First-principles data

crystal & symmetry & functional & r2SCAN gap without SOC [eV] \\
\hline
CsTl2ZnCl5 & I4/mcm & DFT-r2SCAN & 3.85 \\
Ba$_2$Sb$_2$O$_5$ & Pnma & DFT-r2SCAN & 2.81 \\
AgP$_3$Se$_6$ & C2 & DFT-r2SCAN & 1.05 \\
BaCdF4 & Cmc21 & DFT-r2SCAN & 4.61 \\
TlBrO$_4$ & Pnma & DFT-r2SCAN & 3.80 \\
C$_{14}$H$_{10}$BrN$_3$O$_3$S & P$\bar{1}$ & DFT-r2SCAN & 1.80 \\
cesium mercury bromide CsHgBr$_2$ & I$\bar{4}$2m & DFT-r2SCAN & 0.90 \\
cesium sodium cobalt oxide Cs$_2$NaCoO$_4$ & P2$_1$/m & DFT-r2SCAN & 1.17 \\
ZrSe$_2$O$_8$ & Pnma & DFT-r2SCAN & 3.61 \\
RhSiTe$_3$ & R$\bar{3}$ & DFT-r2SCAN & 0.54 \\
InNpO$_6$H$_2$ & P$\bar{1}$ & DFT-r2SCAN & 1.33 \\
silver copper oxide Ag$_3$CuO$_2$ & R$\bar{3}$m & DFT-r2SCAN & 0.33 \\
C$_5$H$_4$ClNO$_2$ & P2$_1$/c & DFT-r2SCAN & 2.90 \\
Sr$_2$SiSe$_4$ & Pnma & DFT-r2SCAN & 2.90 \\
C5H6O7U & P21 & DFT-r2SCAN & 2.75 \\
C$_{10}$H$_8$Cl$_2$N$_8$Zn & Cc & DFT-r2SCAN & 3.55 \\